First-principles data

Q: What does linear response in r2SCAN give for orthorhombic TmHg5 [Cmmm]?
A: The electron-phonon coupling constant λ (r2SCAN) is 0.99.

Q: What does linear response in r2SCAN give for orthorhombic Cu6Zn2Ge [Cmcm]?
A: The electron-phonon coupling constant λ (r2SCAN) is 0.34.

Q: What does linear response in r2SCAN give for orthorhombic NiPdSn2 [Pmc21]?
A: The electron-phonon coupling constant λ (r2SCAN) is 0.26.

Q: What does linear response in r2SCAN give for C40 TaGe2?
A: The electron-phonon coupling constant λ (r2SCAN) is 0.61.

Q: What does linear response in r2SCAN give for tetragonal ThSbTe [P4/nmm]?
A: The electron-phonon coupling constant λ (r2SCAN) is 0.38.

Q: What does linear response in r2SCAN give for tetragonal TmPt7Sn2 [I4/mmm]?
A: The electron-phonon coupling constant λ (r2SCAN) is 0.28.

Task: estimate the linear response in r2SCAN result for monoclinic Cu5Zn2Ge [Pm].
Answer: electron-phonon coupling constant λ (r2SCAN) 0.30

Task: estimate the linear response in r2SCAN result for orthorhombic NaAuIn2 [Cmcm].
Answer: electron-phonon coupling constant λ (r2SCAN) 0.38

Task: estimate the linear response in r2SCAN result for Sc4Rh7As6 [Im-3m].
Answer: electron-phonon coupling constant λ (r2SCAN) 0.45

Q: What does linear response in r2SCAN give for TiNb2C3 [C2/m]?
A: The electron-phonon coupling constant λ (r2SCAN) is 0.67.

Task: estimate the linear response in r2SCAN result for hexagonal IrAl3 [P63/mmc].
Answer: electron-phonon coupling constant λ (r2SCAN) 0.59

Task: estimate the linear response in r2SCAN result for tetragonal LiOsGe4 [I4/mcm].
Answer: electron-phonon coupling constant λ (r2SCAN) 0.71

Q: What does linear response in r2SCAN give for tetragonal Sc4NbN5 [I4/m]?
A: The electron-phonon coupling constant λ (r2SCAN) is 0.68.